Task: estimate the HISS result for a regular Si–O bond near the SiO$_{2}$/Si$_{0.5}$Ge$_{0.5}$(001) interface, with the Si$_{0.5}$Ge$_{0.5}$ strained to Si (0.8 Å into the amorphous SiO2 from interface 1, total charge 0, reaction: among the atoms of Si-O + H2O, a step that breaks O-H and forms Si-O, Si-O and O-H) (remark: one path at one site in one model; a more direct path may be much lower; not checked against measurements).
Answer: saddle-point energy relative to the neutral site and H$_{2}$O at infinite separation 2.20 eV